According to DFT (PBEsol), FePd3Pt5 (Imm2, orthorhombic) (collinear AFM, moments changing sign from one (110) plane to the next) has a density of states within about 0.4 eV of the Fermi level of 1.102 states/eV per atom, a largest spin moment on one atom of 3.324 μB and an energy relative to the ferromagnetic start of 93.24 meV per Fe atom.
According to DFT (PBEsol), Na3NiO2 (P42/mnm, tetragonal) (FM spin arrangement) (remark: doubtful: the average over energy may be far from the value at the Fermi level itself, and can even change the other way) has a density of states within about 0.4 eV of the Fermi level of 0.469 states/eV per atom.
According to MGGAC, BaCaRu2O6 (Pmn21, orthorhombic) has a density of states within about 0.4 eV of the Fermi level of 0.831 states/eV per atom.
According to DFT (PBEsol), PdAg3Au3In5 (P3m1) has a density of states within about 0.4 eV of the Fermi level of 0.397 states/eV per atom.